Relaxed structures from a DFT study of the reaction HCOOH* → HCO* + OH* on Mo(321) precovered with 3.6 N(CH3)2 per nm²

They can include metastable forms and reference structures, such as a clean host or a free molecule. Learned potentials proposed many of the starting structures, and made any amorphous part.

A slab (C8H24Mo66N4), relaxed in rev-vdW-DF2 with the first 30 atoms held:
102
Lattice="9.9571 0 0 -1.9914 11.1768 0 0 0 25" pbc="T T F"
Mo 0 0 6
Mo 7.966 1.863 6
Mo 5.974 3.726 6
Mo 3.983 5.588 6
Mo 1.991 7.451 6
Mo 0 9.314 6
Mo 2.987 0.532 6.841
Mo 0.996 2.395 6.841
Mo 8.961 4.258 6.841
Mo 6.97 6.121 6.841
Mo 4.978 7.983 6.841
Mo 2.987 9.846 6.841
Mo 5.974 1.065 7.683
Mo 3.983 2.927 7.683
Mo 1.991 4.79 7.683
Mo 0 6.653 7.683
Mo 7.966 8.516 7.683
Mo 5.974 10.379 7.683
Mo 8.961 1.597 8.525
Mo 6.97 3.46 8.525
Mo 4.978 5.322 8.525
Mo 2.987 7.185 8.525
Mo 0.996 9.048 8.525
Mo -0.996 10.911 8.525
Mo 3.983 0.266 9.366
Mo 1.991 2.129 9.366
Mo 0 3.992 9.366
Mo 7.966 5.854 9.366
Mo 5.974 7.717 9.366
Mo 3.983 9.58 9.366
Mo 6.993 0.808 10.211
Mo 4.993 2.677 10.219
Mo 3.001 4.53 10.226
Mo 1.018 6.396 10.211
Mo -0.981 8.265 10.219
Mo 6.984 10.118 10.226
Mo 0.043 1.31 11.075
Mo 8 3.167 11.06
Mo 6.006 5.036 11.064
Mo 4.026 6.898 11.075
Mo 2.025 8.756 11.06
Mo 0.032 10.624 11.064
Mo 4.979 0.013 11.815
Mo -0.995 5.602 11.815
Mo 2.997 1.884 11.914
Mo 0.993 3.754 11.885
Mo 6.98 7.472 11.914
Mo 4.976 9.342 11.884
Mo 7.96 0.478 12.785
Mo 5.967 2.338 12.765
Mo 3.961 4.227 12.803
Mo 1.986 6.066 12.784
Mo -0.008 7.926 12.765
Mo 7.944 9.816 12.803
Mo 8.979 2.984 13.449
Mo 6.972 4.837 13.441
Mo 3.005 8.572 13.448
Mo 0.997 10.426 13.44
Mo 0.986 1.139 13.468
Mo 4.969 6.727 13.469
Mo 3.993 1.515 14.271
Mo 0.011 5.3 14.303
Mo 7.976 7.104 14.271
Mo 3.994 10.889 14.302
Mo 1.995 3.441 14.475
Mo 5.976 9.028 14.475
N 3.275 2.496 16.009
H 4.695 4.074 16.001
N 7.266 8.093 16.008
H -1.269 9.668 15.983
H 8.422 0.54 16.093
N 0.999 4.596 16.055
H 2.46 6.135 16.079
N 4.973 10.175 16.056
H 1.85 1.006 16.524
H -0.356 3.034 16.54
H 5.84 6.608 16.538
H 3.615 8.612 16.526
C 4.265 3.342 16.7
C 1.714 5.683 16.749
C 8.26 8.942 16.689
C 7.676 0.082 16.759
C 2.656 1.59 16.991
C 0.109 3.913 17.011
C 6.649 7.195 16.998
C 4.078 9.489 17.003
H 6.972 0.872 17.088
H 5.09 2.723 17.103
H 1.012 6.476 17.075
H -0.871 8.322 17.092
H 3.269 10.164 17.345
H 3.406 0.882 17.396
H -0.698 4.59 17.354
H 7.4 6.489 17.405
H 3.8 3.876 17.55
H 7.8 9.482 17.537
H 2.223 5.297 17.653
H 6.191 10.868 17.661
H 2.241 2.158 17.844
H 6.237 7.769 17.848
H 0.673 3.586 17.904
H 4.636 9.156 17.898
